Simulation summary

GeSi$_7$ (space group P-43m)
functional: DFT (PBEsol)
calculated smallest direct gap: 0.296 eV

Sn2HfGeSi2N8 (space group Pm), -1.6% biaxial strain in the (001) plane
functional: DFT-LDA
calculated smallest direct gap: 1.590 eV

Ge2ZrTiO6 (space group I4mm), at 10 GPa
functional: HSE06 hybrid DFT
calculated smallest direct gap: 3.269 eV

AlB$_2$N$_3$ (space group C2/m), under 1.5 GPa
functional: GLLB-SC
calculated smallest direct gap: 5.366 eV

BaZrO$_2$Cl$_2$ (space group P4mm), under 8 GPa
functional: DFT-LDA
calculated smallest direct gap: 1.901 eV

Pb2HfSnO6 (space group P4/mmm), at 5 GPa
functional: HSE06@PBE
calculated smallest direct gap: 3.628 eV

WMoS$_4$, nanosheet, uniaxial strain ε$_{xx}$ = +2%, x ∥ shortest lattice vector
functional: HSE06@PBE
calculated smallest direct gap: 2.309 eV

K$_3$Sb (space group P6$_3$/mmc)
functional: GW (G₀W₀@PBEsol)
calculated smallest direct gap: 0.750 eV
experimental value: band gap = 1.1 eV (hexagonal, n-type photocathode)

WMoO$_6$ (space group P4cc), +1.5% uniaxial strain parallel to [001]
functional: HSE06@PBE
calculated smallest direct gap: 2.477 eV

wurtzite AlSb (space group P6$_3$mc), under biaxial strain of +0.5% in the (0001) plane
functional: HSE06@PBE
calculated smallest direct gap: 1.419 eV
experimental value: unstrained AlSb (F-43m): smallest direct gap = 2.2 eV

GaAlInB$_5$N$_8$ (space group Pm), under biaxial strain of -0.75% in the (001) plane
functional: PBE+D3(BJ)
calculated smallest direct gap: 2.773 eV

Hf$_3$ZrO$_8$ (space group P-42m), under biaxial strain of +2% in the (001) plane
functional: PW91
calculated smallest direct gap: 4.075 eV